Simulation summary

We ran r2SCAN+rVV10 on rhombohedral La2IrCl (R-3m) and found that its L* is 54, its redness (a*) is 11, its b* coordinate in CIELAB colour space is -18 and its C* (CIELAB color) is 20. We ran r2SCAN on orthorhombic Hf3NiRu2GaAl2 (Amm2) and found that its L* is 77, its redness (a*) is 4, its b* coordinate in CIELAB colour space is -1 and its C* (CIELAB color) is 5. When orthorhombic BiCuS (Pnma) is calculated with r2SCAN, the L* is 72, the redness (a*) is 0.00, the b* coordinate in CIELAB colour space is -1 and the C* (CIELAB color) is 1. When monoclinic PdAu3Al2 (C2/m) is calculated with r2SCAN, the L* is 84, the redness (a*) is 1, the b* coordinate in CIELAB colour space is 9 and the C* (CIELAB color) is 9.